Simulation summary

Compound & Symmetry & Case & observed & Functional & Remark & Result \\
\hline
Hf2Ni2Zn3 & C2/m & - & - & PBEsol+DMFT & - & maximum long-time d-shell magnetic moment in the paramagnetic phase 0.046 μB; instantaneous d-shell moment (maximum over sites) 0.996 μB; quasiparticle mass enhancement 1/Z 1.067 \\
Li2PdIn & F-43m, No. 216 & - & - & vdW-DF-cx & - & c44 42.93 GPa; Voigt-Reuss-Hill Poisson ratio ν_VRH 0.347 \\
Zr2TiCN2 & P3m1, No. 156 & - & - & PET-OMAD-S (machine-learned potential) & - & bulk elastic modulus 236 GPa \\
AgBC4PN3 & R3m, No. 160 & +1.2% strain applied along the [11-20] axis & - & r²SCAN+D3(BJ) & doubtful & electron effective mass 3.31 m0 \\
MgHg4Zn3S8 & P3m1, No. 156 & - & - & PET-MAD-S 1.6 (machine-learned potential) & - & modulus of rigidity (Hill average) 18.80 GPa; E_Hill 51.16 GPa; c11 83.19 GPa; c12 49.29 GPa; c13 43.84 GPa; c33 112.3 GPa \\
CaZnSi & P63/mmc, No. 194 & -1.5% biaxial strain parallel to (0001) & - & PET-OMAD-S (machine-learned potential) & - & strain-induced change in total energy 4.299 meV/atom; average in-plane stress (σxx + σyy)/2 (tensile > 0) -2.207 GPa \\
SrRuO3 & I4/mcm & at 3 GPa & SrRuO3 (orthorhombic) at ambient pressure: saturation moment per atom 0.28 μB (low temperature) & BEEF-vdW & - & net spin moment 0.40 μ_B/atom \\
barium pyroarsenate & C2/m, No. 12 & - & - & r2SCAN & - & calculated Eg (direct) 4.356 eV \\
Ta4TiCrFe2 & P4/mmm, No. 123 & - & - & PBEsol+DMFT & - & maximum long-time d-shell magnetic moment in the paramagnetic phase 0.365 μB; instantaneous d-shell moment (maximum over sites) 1.797 μB; quasiparticle mass enhancement 1/Z 1.375 \\
TiMoReSe6 & Cm, No. 8 & -3.6% biaxial strain parallel to (010) & - & r²SCAN+rVV10 & - & N(E) within ~0.2 eV of EF 0.221 states/eV per atom; strain-induced change in total energy 21.10 meV/atom; average in-plane stress (σxx + σyy)/2 (tensile > 0) -4.645 GPa \\
Sr3MnFeO7 & I4mm, No. 107 & - & - & HSE06 & - & calculated Eg 0.00 eV \\
HfMnRhFe & F-43m, No. 216 & - & - & PET-OMat-S (machine-learned potential) & doubtful: the cell is unstable against strain in DFT & bulk elastic modulus 150 GPa \\
Bi6Se5 & C2/m, No. 12 & - & - & HSE06 & - & formation energy -0.12 eV atom⁻¹ \\
KAgO2 & Pmmm, No. 47 & -3% biaxial strain parallel to (001), zero out-of-plane strain & - & HSE12 & - & calculated Eg (direct) 3.485 eV \\
Tl4O5Te & I4/m, No. 87 & - & - & MS1 & doubtful: it includes the strain energy of another functional's geometry & formation energy -0.86 eV atom⁻¹ \\
Pd2Pt3Ni2 & I4mm, No. 107 & - & - & PET-OMat-S (machine-learned potential) & without LO-TO splitting & highest-frequency Γ mode without LO–TO splitting 249 cm^-1 \\
HfZrPtCo & F-43m, No. 216 & - & - & r2SCAN & - & Debye temperature ΘD from the average sound velocity 249.8 K \\
Ru3AgCo3 & R3m, No. 160 & - & - & r2SCAN & doubtful & V/N 13.2 A^3/atom \\
FeBiO & R-3m & - & - & GAM & - & net spin moment 1.35 μ_B/atom \\
Mo2WSi3C6 & P3m1 & - & - & r2SCAN & - & optical reflectance for 589 nm light 47.73 %; index of refraction n for 589 nm light 3.250; absorption index k at 589 nm 2.610; index of refraction n for 193 nm light 2.329; absorption index k at 193 nm 1.685 \\
cesium hexafluorouranate(V) & R-3, No. 148 & - & - & optPBE-vdW & - & c44 3.11 GPa; largest on-site spin moment 1.070 μB; Voigt-Reuss-Hill Poisson ratio ν_VRH 0.300; vL (polycrystal) 2.290 km s⁻¹; polycrystalline shear wave velocity 1.224 km s⁻¹; Debye temperature ΘD from the average sound velocity 151.4 K \\
HfSSe & C2/m & at 3 GPa & - & rev-vdW-DF2 & - & calculated Eg (direct) 0.391 eV \\
antimony & Im-3m, No. 229 & at a pressure of 1 GPa & Sb (amorphous) at ambient pressure: band gap 0.1 eV & GW (G0W0 from PBE) & - & calculated Eg 0.00 eV \\
Ba2Cu2MnO2Se2 & I4/mmm, No. 139 & - & - & PBEsol+DMFT & - & maximum long-time d-shell magnetic moment in the paramagnetic phase 4.658 μB; instantaneous d-shell moment (maximum over sites) 4.692 μB \\